compound  case  functional  remark  result
Ni impurity at the Σ17 (410)/[001] symmetric tilt boundary of fcc Cu  substitutional at Cu site, 3.79 solute atoms/nm²  PBEsol + Landauer transport  the same calculation in r2SCAN missed its lab check on pure metals' clean boundaries; the solute hardly binds there; the solute's site lies off the boundary plane; may not be converged  specific resistance added to the clean boundary's 0.071 fΩ m²; specific resistance 0.199 fΩ m²; mean electron reflection probability 18.5 %; Landauer conductance per area 0.9283 ×10¹⁵ S/m²
Ag at the Σ3 (112)[1-10] symmetric tilt grain boundary (coherent twin) in bcc W  substituting for W, 8.13 solute atoms per nm²  PBEsol + SOC + Landauer transport  the same calculation in r2SCAN missed its lab check on pure metals' clean boundaries; the solute changed the boundary's structure; may not be converged  specific resistance added to the clean boundary's 0.48 fΩ m²; specific resistance 1.67 fΩ m²; mean electron reflection probability 56.6 %; Landauer conductance per area 0.3394 ×10¹⁵ S/m²
Ag at the Σ3 (111)[1-10] symmetric tilt grain boundary (coherent twin) in fcc Rh  substituting for Rh, 3.2 solute atoms per nm²  r2SCAN + Landauer transport  this method missed its lab check on pure metals' clean boundaries; may not be converged  specific resistance added to the clean boundary's 0.123 fΩ m²; specific resistance 0.197 fΩ m²; mean electron reflection probability 30.4 %; Landauer conductance per area 1.540 ×10¹⁵ S/m²
P_Al at the Σ5(210)[001] STGB in RuAl (CsCl structure)  0.84 solute atoms/nm²  r2SCAN + Landauer transport  this method missed its lab check on pure metals' clean boundaries; may not be converged  specific resistance added to the clean boundary's 0.18 fΩ m²; specific resistance 1.99 fΩ m²; mean electron reflection probability 72.7 %; Landauer conductance per area 0.3651 ×10¹⁵ S/m²
Ti substituting for Al at the Σ3 (112)[1-10] symmetric tilt grain boundary in L12 Al3Sc  0.61 solute atoms per nm²  PBEsol + Landauer transport  the same calculation in r2SCAN missed its lab check on pure metals' clean boundaries; may not be converged  specific resistance added to the clean boundary's -0.050 fΩ m²; specific resistance 1.69 fΩ m²; mean electron reflection probability 48.8 %; Landauer conductance per area 0.2890 ×10¹⁵ S/m²
fcc Ir Σ3(112)[1-10] symmetric tilt GB with Ti solute  substitutional at Ir site, 2.76 solute atoms/nm²  PBEsol + SOC + Landauer transport  the same calculation in r2SCAN missed its lab check on pure metals' clean boundaries; the solute hardly binds there; the solute's site lies off the boundary plane; may not be converged  specific resistance added to the clean boundary's 0.158 fΩ m²; specific resistance 0.760 fΩ m²; mean electron reflection probability 59.1 %; Landauer conductance per area 0.7776 ×10¹⁵ S/m²
Ni solute at the Σ9 (221)[1-10] STGB in bcc Mo  substitutional at Mo site, 1.12 solute atoms/nm²  r2SCAN + Landauer transport  this method missed its lab check on pure metals' clean boundaries; may not be converged  specific resistance added to the clean boundary's -0.052 fΩ m²; specific resistance 0.842 fΩ m²; mean electron reflection probability 50.2 %; Landauer conductance per area 0.5959 ×10¹⁵ S/m²
Ta substituting for Al at the Σ5 (310)[001] symmetric tilt grain boundary in θ-CuAl2  1.1 solute atoms/nm²  LAK + Landauer transport  the same calculation in r2SCAN missed its lab check on pure metals' clean boundaries; may include another fault beside the boundary; may not be converged  specific resistance added to the clean boundary's 0.182 fΩ m²; specific resistance 0.706 fΩ m²; mean electron reflection probability 39.1 %; Landauer conductance per area 0.5539 ×10¹⁵ S/m²
Mn substituting for Al at the Σ5 (210)[001] symmetric tilt grain boundary in CsCl-type NiAl  1.36 solute atoms per nm²  r2SCAN + Landauer transport  this method missed its lab check on pure metals' clean boundaries; what a magnetic solute adds depends strongly on the functional; may not be converged  specific resistance added to the clean boundary's 0.044 fΩ m²; specific resistance 0.861 fΩ m²; mean electron reflection probability 46.7 %; Landauer conductance per area 0.5423 ×10¹⁵ S/m²
Ni substituting for Si at the (131) twin boundary in C54 TiSi2  2.74 solute atoms per nm², with a the shortest axis and c the longest  PBEsol + Landauer transport  the same calculation in r2SCAN missed its lab check on pure metals' clean boundaries; may not be converged  specific resistance added to the clean boundary's 0.010 fΩ m²; specific resistance 1.93 fΩ m²; mean electron reflection probability 54.7 %; Landauer conductance per area 0.2825 ×10¹⁵ S/m²
interstitial F at the Σ9 (221)[1-10] symmetric tilt grain boundary in fluorite CoSi2  0.79 solute atoms/nm²  r2SCAN + Landauer transport  this method missed its lab check on pure metals' clean boundaries; the solute changed the boundary's structure; may not be converged  specific resistance added to the clean boundary's 0.63 fΩ m²